{"compound": "rhombohedral magnesium iron oxide MgFeO3", "space_group": "R-3", "method": "DFT-LDA", "DOS within ~0.2 eV of EF [states/eV per atom]": 0.578, "spin polarization P close to the Fermi level [%]": -100, "largest local magnetic moment (spin contribution) [μ_B]": 1.731}
{"compound": "monoclinic Pd2SSeTe2", "space_group": "Pm", "method": "r2SCAN meta-GGA", "DOS within ~0.2 eV of EF [states/eV per atom]": 0.384}
{"compound": "NiPt", "space_group": "Pm-3m", "method": "DFT (PBE)", "DOS within ~0.2 eV of EF [states/eV per atom]": 1.655, "E − E(P4/mmm) [meV/atom]": 81.89}
{"compound": "Ni4CdGe", "space_group": "P-6m2", "method": "WC", "DOS within ~0.2 eV of EF [states/eV per atom]": 0.681}